DFT results

TASK predicts that an O vacancy with added H near the interface of SiO2 on the polar faces of GaN (2.5 Å into the amorphous SiO2 from interface 1, the Ga face, (0001), of GaN against SiO2) (remark: one site in one model; one charge is only metastable; the passivant doesn't stay bonded at the defect; the same calculation in HSE06 missed its lab check) has an energy of the +2/+1 transition level relative to the valence-band edge of GaN of -0.03 eV. r2SCAN+rVV10 predicts that the reaction Ta-O + CH3OH → Ta-OCH3 + H-O of one molecule with one Ta-O bond in Ta2O5 glass (before the molecule approaches the Ta of one TaO6 unit, at a typical 2.03 Å bond whose leaving O is shared by 3 Ta at 130° and 135° to it) (remark: a learned potential made the glass) has a Bader charge on Ta at the site of attack of 3.02 e and a net Bader charge on the departing O of -1.29 e. r2SCAN ΔSCF on r2SCAN+rVV10 geometries predicts that a Si atom (in Cl2Si; bonded to 2 Cl, and to 2 O of the surface) of the adsorbed product of the step O-H* + O-SiCl3* → (O)2SiCl2* + HCl (earlier: SiCl4 binds at O-H and loses Cl as HCl) on α-cristobalite SiO2(101) slab with single (Q3) silanols at a coverage of 4.9 nm⁻² (adsorbate coverage of 0.61 per nm²) (remark: its lab check passed, but had no case like this; the product may have lower forms) has an EB(Si 2p3/2) (adsorbate-free surface E_vac = 0, calibrated to one experimental line) of 109.65 eV, a binding energy offset of the silicon 2p3/2 photoemission peak from the substrate's own peak of 1.01 eV, an initial-state term of ΔEB(Si 2p3/2) relative to the substrate line of 1.26 eV and a final-state component of the Si 2p3/2 CLS (referenced to the substrate line) of -0.25 eV. r2SCAN+rVV10 gives an O atom (in CH4InO; bonded to H and In; accepting 2 H bonds from O) of the adsorbed product of the step O-InMe2* + H2O → O-InMe(OH)* + CH4 (earlier: InMe3 binds at O-H and loses Me as CH4) on hydroxylated rutile SnO2(110), 4.7 OH_t and 4.7 OH_b per nm² (adsorbate coverage of 0.78 per nm²) (remark: the product may have lower forms) a r(O-H) of 0.96 angstrom, a r(O-In) of 2.07 angstrom, a shortest H···acceptor distance among hydrogen bonds accepted from O of 1.63 angstrom and a height along the surface normal, measured from the adsorbate-free slab's topmost heavy atom of 1.3 angstrom. GGA-PBEsol predicts that a single Co adatom on the Ta(110) surface alloy with 25 at.% Pt in the outermost layer (remark: not checked against measurements; the added element's arrangement is assumed) has an adatom migration barrier for hopping in the most favorable direction of 0.793 eV. r2SCAN molecular dynamics predicts that the recoil ejection of F from the surface of fluorinated alpha-Al2O3 (0001) bearing 5.1 on-top F/nm² and 5.1 bridge-bonded F/nm² (PKA: F with 3 F–Al bonds to the surface, depth from topmost atom: 2.33 Å, E_PKA = 14.99 eV, direction: outward normal, cell: 1.37 nm², temperature: 0 K, one trajectory) has a potential energy change ΔV at 45.65 fs along the trajectory of 9.21 eV, a potential energy change ΔV at 58.72 fs along the trajectory of 10.27 eV and a potential energy change ΔV at 71.16 fs along the trajectory of 10.60 eV. optB88-vdW on rev-vdW-DF2 geometries gives an ordered monolayer of the carboxylic acid C7H6O2 (R-COOH → RCOO* + H*, R = phenyl, H* on a surface anion) on uncoated rutile-phase GeO2(110) (remark: this kind of calculation missed its lab check; sensitive to the slab's thickness) a packing density with the lowest energy per molecule among 2.8, 3.74 and 4.2 of 2.80 molecules/nm². DD-RSH-CAM predicts that a La substitutional on Sn (LaSn) in Zn2SnO4 (space group No. 91) (remark: less sure for a partly filled d or f shell; a charge may not be stable; the host's gap may be too wide; this method missed its lab check) has an acceptor level (0/-) above Ev of 2.02 eV and an acceptor level (0/-) below Ec of 2.76 eV. RPBE//r2SCAN+rVV10 gives the reaction Pd* + Cl* + H2(g) → PdH* + HCl(g) at a top Pd atom (originally bonded to 4 Cl) on (110) face of alpha-PdCl2 (simulation cell with a 1.55 nm² cross-section parallel to the surface) (remark: not checked against measurements) an energy change on ligand uptake of 0.26 eV. r²SCAN predicts that CdTe (space group F-43m) (in tension along [221], other stresses relaxed) has a true tensile stress at 15% strain of 5.27 GPa, a true tensile stress at 17.5% strain of 5.61 GPa, a true tensile stress at 20% strain of 5.70 GPa, a true tensile stress at 22.5% strain of 5.63 GPa and a true tensile stress at 25% strain of 5.38 GPa. r²SCAN gives a Zn atom (bonded to 4 O at 1.86 to 2.03 Å) in amorphous Ga-Zn oxide (Ga:Zn = 1:2) (defect-free, quenched sample 4) (remark: such values missed their lab check; a learned potential made the glass; the sign means little, as η is near 1) an electric quadrupole interaction constant C_Q(⁶⁷Zn) of 30.2 MHz and a ηQ of 0.91. LAK on r2SCAN geometries predicts that an In atom (neighbours O at 2.08, 2.10, 2.15, 2.15 and 2.18 Å; nearest metal Ga at 3.05 Å; 4.96 Å from the defect) at an O vacancy holding one H (charge 0; as H on metal; the missing O was bonded to 1 In, 1 Ga and 2 Zn; nearest metals Zn at 1.9 Å, Ga at 1.9 Å, Zn at 2.4 Å, In at 2.4 Å and Ga at 2.6 Å) in amorphous oxide with a metal composition of In:Ga:Zn = 3:2:1 (remark: a learned potential made the glass; this form is never the stable one in HSE06) has a spin-up minus spin-down s-electron count in the atomic PAW sphere of 0.001 electrons, a p-orbital spin population in the atom's PAW sphere of 0.001 electrons and a l = 2 spin population in the atom's PAW augmentation sphere of 0.001 electrons.